Formula	Symmetry	Case	Functional	Result
rhombohedral europium oxide fluoride	-	-	hybrid DFT (HSE06)	average volume per atom 14.0 Å³ per atom
In₂Bi₂Se₅	P3̄m1, No. 164	-	BEEF-vdW	bulk modulus B0 19 GPa
Al₅PAs₃Sb	R3m, No. 160	-	DFT (LDA)	computed smallest valence-to-conduction band gap at the same k-point 0.767 eV
Ag10InSn	C2/m	+3% biaxial strain in the (001) plane, other dimensions held	DFT (PBEsol)	density of states within about 0.4 eV of the Fermi energy 0.278 states/eV per atom; strain energy 19.68 meV atom⁻¹; mean in-plane normal stress in the tension-positive convention 5.465 GPa